LDA run on Cd₂SiO₄ (cadmium orthosilicate) in Pbam, lattice parameters set to Zn₂SiO₄ values finished: calculated smallest direct gap = 2.159 eV
GW (G0W0@PBEsol) run on zincblende germanium carbide, biaxial ε∥ = -0.75%, (110) plane finished: calculated smallest direct gap = 4.463 eV
HSE06@PBE run on ZnY2Se4 in I-42m finished: calculated smallest direct gap = 2.751 eV
WC run on TiSiO₄ (titanium orthosilicate) in P3̄m1, lattice parameters set to GeSiO₄ values finished: calculated smallest direct gap = 3.812 eV
HSE06@PBE run on α-LiFeO2-type lithium indate finished: calculated smallest direct gap = 4.032 eV
PBE0 run on K₂CuSb in Cmcm, biaxial ε∥ = +2%, (001) plane finished: calculated smallest direct gap = 2.675 eV
HSEsol run on rutile titanium(IV) oxide, under biaxial strain of +1.5% in the (001) plane, other dimensions fixed finished: calculated smallest direct gap = 3.340 eV [experiment: unstrained TiO2 (rutile, P42/mnm): smallest direct gap = 3.2 eV]
PBE run on RbCuTe in P4/nmm, +0.5% biaxial strain in the (001) plane finished: calculated smallest direct gap = 0.558 eV